Simulation summary

crystal & case & theory & remark & quadrupole coupling C_Q of ¹⁷O [MHz] \\
\hline
amorphous phase of InGaZnO4 (270 K/ps quench) & O atom (bonded to 1 In and 2 Ga; 3.53 Å from the defect) at interstitial H (charge +1; as a hydroxyl; nearest metals Ga at 2.3 Å, In at 2.5 Å, Ga at 2.5 Å, Zn at 2.6 Å and Ga at 2.7 Å) & HSE06 on r2SCAN geometries & such values missed their lab check; a learned potential made the glass & 5.92 \\